Simulation summary

Q: What does B2GP-PLYP-D3(BJ)//ωB97X-D3(BJ) give for the gas-phase dissociative electron attachment e⁻ + SiCl(OMe)3 → SiCl(OMe)2⁻ + OCH3 (remark: not checked against measurements)?
A: The thermochemical threshold energy at 0 K is 3.28 eV.

Task: estimate the CCSD(T)//ωB97X-D3(BJ) result for the gas-phase ion-pair formation e⁻ + LuMe2 → LuMe⁺ + CH3⁻ + e⁻ (remark: not checked against measurements).
Answer: thermochemical threshold energy at 0 K 8.47 eV

Task: estimate the r²SCAN-D4//ωB97X-D3(BJ) result for the gas-phase dissociative electron attachment e⁻ + ZrF2(OH)2 → ZrF2(OH) + OH⁻ (remark: not checked against measurements).
Answer: thermochemical threshold energy at 0 K 3.75 eV

Task: estimate the r²SCAN-D4//ωB97X-D3(BJ) result for the gas-phase dissociative ionization e⁻ + ZnMe2 → ZnMe⁺ + CH3 + 2 e⁻ (remark: not checked against measurements).
Answer: thermochemical threshold energy at 0 K 10.38 eV

Task: estimate the PBE0-D3(BJ)//ωB97X-D3(BJ) result for the reaction ZrF4(NH3)(g) + e⁻ → ZrF4⁻(g) + NH3⁺(g) + e⁻ (remark: not checked against measurements).
Answer: thermochemical threshold energy at 0 K 10.38 eV

Q: What does B2GP-PLYP-D3(BJ)//ωB97X-D3(BJ) give for the dissociative attachment of a free electron to CFI (gas phase, products CI⁻ and F) (remark: not checked against measurements)?
A: The thermochemical threshold energy at 0 K is 3.12 eV.

Task: estimate the PBE0-D3(BJ)//ωB97X-D3(BJ) result for the gas-phase ion-pair dissociation e⁻ + LaHCl2 → LaCl2⁺ + H⁻ + e⁻ (remark: not checked against measurements).
Answer: thermochemical threshold energy at 0 K 8.13 eV

Task: estimate the ωB97M-V//ωB97X-D3(BJ) result for the gas-phase dissociative electron attachment e⁻ + SnMe3(acac) → SnMe2(acac) + CH3⁻ (acac: acetylacetonato) (remark: not checked against measurements).
Answer: thermochemical threshold energy at 0 K 2.79 eV

Q: What does CCSD(T)//ωB97X-D3(BJ) give for the gas-phase reaction e + PdF2 → PdF + F⁺ + 2e (remark: not checked against measurements; a ground state's spin is unsure)?
A: The thermochemical threshold energy at 0 K is 20.38 eV.

Q: What does PBE0-D3(BJ)//ωB97X-D3(BJ) give for the gas-phase ion-pair dissociation e⁻ + SO3 → SO2⁺ + O⁻ + e⁻ (remark: not checked against measurements)?
A: The thermochemical threshold energy at 0 K is 14.41 eV.

Q: What does B2GP-PLYP-D3(BJ)//ωB97X-D3(BJ) give for the gas-phase DEA reaction CF2=CH + e⁻ → C2HF + F⁻ (parent molecule: 2,2-difluorovinyl radical) (remark: not checked against measurements)?
A: The thermochemical threshold energy at 0 K is -0.74 eV.

Task: estimate the r²SCAN-D4//ωB97X-D3(BJ) result for the gas-phase dissociative electron attachment e⁻ + GeMe(OMe)3 → GeMe(OMe)2 + OCH3⁻ (remark: not checked against measurements).
Answer: thermochemical threshold energy at 0 K 2.26 eV